DFT results

Crystal; Space group; Case; Functional; Remark; Result
CuAu-ordered GaAs0.5Sb0.5; P-4m2; Pm atomic arrangement with 67% mixed pairs; LDA; doubtful: it includes the strain energy of another functional's geometry; energy relative to the R3m ordering -4.108 meV atom⁻¹
InGaAlP3; P3m1; -; PET-MAD-S 1.6 (machine-learned potential); -; "Voigt–Reuss–Hill shear modulus 40.88 GPa; VRH Young's modulus 103.7 GPa; elastic constant C11 131.9 GPa; elastic constant C12 52.12 GPa; elastic constant C13 34.57 GPa; elastic constant C33 165.1 GPa"
CsCl-type AgLa; -; -; rSCAN; -; "electronic DOS in a window of about ±0.2 eV centered on the Fermi energy 0.872 states/eV per atom; mean Fermi speed 5.272 10⁵ m/s"
W2Mo2S3Se5; P3m1; external pressure of 2 GPa; PBE+D3(BJ); -; "lattice parameter along the a axis 3.209 Å; cell parameter along the c axis 24.49 Å; density 7.990 g/cm³; avg. NN distance rNN 2.461 Å; shortest W–X distance (X in the first shell) 2.408 Å; d_max from W to its first coordination shell 2.527 Å"
BP (boron phosphide); Fmm2; -; rVV10; -; lowest zone-center optical phonon frequency (negative if imaginary) 270.5 1/cm
ordered Ga0.5Al0.5N; P3m1; -0.75% [11-20] uniaxial strain; LDA; without LO-TO splitting; highest optical phonon frequency at Γ 719 1/cm
ScTi4TaGa8; C2/m; -2% uniaxial strain along [001]; LDA; -; electronic DOS in a window of about ±0.4 eV centered on the Fermi energy 0.677 states/eV per atom
TiRhAl2; I4/mmm; -; PBE; -; "electronic DOS in a window of about ±0.2 eV centered on the Fermi energy 0.849 states/eV per atom; mean Fermi speed 2.251 10⁵ m/s; spin polarisation of the electronic states near the Fermi level 78.94 %; highest spin moment of any atom 0.855 μ_B"